{"formula": "Mg7PbSe6Te2", "sg": "Amm2", "xc": "PBE0@PBE", "computed E_g^dir [eV]": 3.301}
{"formula": "rhombohedral ordered In0.5Sc0.5N", "sg": "R3m, No. 160", "case": "in the InAlN2 lattice", "xc": "DFT-PBEsol", "computed E_g^dir [eV]": 1.755}
{"formula": "rhombohedral Cr1 Fe1 Ge2 Rh4", "sg": "R-3m, No. 166", "xc": "DFT-PBEsol", "density of states within about 0.2 eV of the Fermi energy [states/eV per atom]": 1.000, "spin polarization near E_F [%]": -22.67, "largest atomic spin magnetic moment [μ_B]": 3.042}
{"formula": "orthorhombic Ni3 Sn1", "sg": "Pmmn, No. 59", "xc": "DFT-PBE", "remark": "doubtful", "density of states within about 0.2 eV of the Fermi energy [states/eV per atom]": 0.680}